Formula; System; Functional; Remark; Result
a-Al2O3 with OH coverage of 7.2 nm⁻²; "surface Al atom (bonded to 5 O, and to N of the adsorbate; 1.8 Å below the adsorbate-free surface's top heavy atom) beside intact adsorbed SiH(NMe2)3, surface coverage 0.90 nm⁻²"; HSE06 ΔSCF on r²SCAN+rVV10 geometries; "its lab check passed, but had no case like this; one small patch, and a learned potential made the glass; the surface is metastable, as it has a lower form"; core-level Al 2p3/2 binding-energy shift (relative to the substrate's own line) 0.67 eV
clean (110)-oriented NiAl surface; "surface Al atom (bonded to 6 Ni and 4 Al, and to N of the adsorbate; level with the adsorbate-free surface's top heavy atom) beside intact adsorbed Co(CO)3(NO), surface coverage 1.08 nm⁻²"; r²SCAN ΔSCF on r²SCAN+rVV10 geometries; its lab check passed, but had no case like this; "core-level Al 2p3/2 binding-energy shift (relative to the substrate's own line) -0.01 eV; initial-state part of the Al 2p3/2 shift (relative to the substrate's own line) 0.06 eV; final-state (screening) part of the Al 2p3/2 shift (relative to the substrate's own line) -0.07 eV"
clean (10-10)-oriented AlN surface; "surface Al atom (bonded to 3 N, and to Cl of the adsorbate; level with the adsorbate-free surface's top heavy atom; one of 2 alike) beside intact adsorbed AlCl3, surface coverage 1.08 nm⁻²"; PBEsol ΔSCF on r²SCAN+rVV10 geometries; "its lab check passed, but had no case like this; at best metastable, as a reacted form is lower"; core-level Al 2p3/2 binding-energy shift (relative to the substrate's own line) 0.47 eV
clean (110)-oriented RuAl surface; "Al atom (in C2H6Al; bonded to 2 C, and to 2 Ru of the surface) of reacted AlHMe2 (split into C2H6Al (on Ru) and H (on Ru)), surface coverage 1.00 nm⁻²"; RPBE ΔSCF on r²SCAN+rVV10 geometries; "not checked against measurements; other products may be lower"; core-level Al 2p3/2 binding-energy shift (relative to Al bonded to H and 2 C in gaseous AlHMe2, after adding the adsorbate-free surface's work function) -2.49 eV
amorphous SiO2 with 4.1 OH per nm²; Al atom (bonded to 3 C, and to O of the surface) of intact adsorbed AlMe3, coverage 0.69 per nm²; HSE06 ΔSCF on r²SCAN+rVV10 geometries; "not checked against measurements; one small patch, and a learned potential made the glass; the surface is metastable, as it has a lower form; at best metastable, as a reacted form is lower"; core-level Al 2p3/2 binding-energy shift (relative to Al bonded to 3 C in gaseous AlMe3) -1.66 eV